[M11] Si7Sn (No. 121): calculated VBM–CBM gap = 4.92 eV
[WC+SOC] Pd3Al (P4/mbm): calculated VBM–CBM gap = 0.00 eV
[DFT-HSE06] GeO4Ti (No. 119), -3% (001) biaxial strain, out-of-plane dimension fixed: calculated VBM–CBM gap = 4.29 eV
[DFT-r2SCAN] CdMg2Te5Zn2 (No. 44): calculated VBM–CBM gap = 1.88 eV
[HSE12+SOC] CuRu7 (No. 225): calculated VBM–CBM gap = 0.00 eV
[HSEsol] Cd6S5Se (No. 189): calculated VBM–CBM gap = 1.32 eV
[revTPSS] stannite Cu2GeHgS4 (No. 121) (remark: doubtful: the gap is so narrow that the bands may be crossed or inverted): calculated VBM–CBM gap = 0.12 eV; vs lab value: Cu2GeHgS4 (high-temperature orthorhombic, Pmn21): band gap 1.6 eV
[DD-r²SCANH] AgAuLi2S4Ti (No. 23): calculated VBM–CBM gap = 2.51 eV
[rMS-RPBEl] Be3MgSe3Te (No. 25): calculated VBM–CBM gap = 2.50 eV
[DFT (LDA)] MoCo6Ga (P4/mmm): calculated VBM–CBM gap = 0.00 eV
[DFT-r2SCAN] L11 CuPt, +4.5% biaxial strain parallel to (11-20): calculated VBM–CBM gap = 0.00 eV
[DFT-HSE06] ClH2LuS2 (No. 11): calculated VBM–CBM gap = 3.45 eV
[DFT-HSE06] SrAuCuSi2 (I-4m2), -0.8% uniaxial strain along [001]: calculated VBM–CBM gap = 0.00 eV
[SCAN] CdMg2Ru (No. 44): calculated VBM–CBM gap = 0.00 eV
[DFT (LDA)] Al4N3P (No. 215), 4 GPa: calculated VBM–CBM gap = 0.00 eV
[sX-LDA] O11Sc2Si4 (No. 2), lattice parameters set to Al2Si4O11 values: calculated VBM–CBM gap = 5.80 eV
[GW (G0W0 from HSE06)] Al3AsPSb (No. 8): calculated VBM–CBM gap = 1.75 eV
[DFT-HSE06] BIn2P3 (No. 44): calculated VBM–CBM gap = 0.98 eV
[HSE06+D3(BJ)] IF5 (iodine pentafluoride) (No. 36): calculated VBM–CBM gap = 6.60 eV
[DFT-r2SCAN] Li5NaO6 (No. 8): calculated VBM–CBM gap = 3.34 eV
[HISS] CuO (F-43m), +2.4% uniaxial strain along [110], other dimensions held: calculated VBM–CBM gap = 0.00 eV
[DFT (LDA)] B1 zirconium nitride, +2.4% axial strain in the [001] direction: calculated VBM–CBM gap = 0.00 eV; vs lab value: unstrained ZrN (NaCl type, Fm-3m): band gap 0 eV (a metal, no gap)
[DFT-HSE06] Si2Sn (No. 156), +1.2% biaxial strain parallel to (0001): calculated VBM–CBM gap = 0.59 eV
[DFT-PBEsol] PdAu (P-3m1): calculated VBM–CBM gap = 0.00 eV